According to r2SCAN, boron substituting for silicon at the Σ3 (112)[1-10] symmetric tilt grain boundary in fluorite CoSi2 (energetically preferred site, 1.04 nm² of boundary area per solute atom) has a shortest B-Co distance from the solute of 1.95 Å, a shortest B-Si distance from the solute of 2.30 Å, a Bader charge of the B solute of -0.30 e and a boron solute atomic volume from Voronoi analysis of 10.8 Å^3.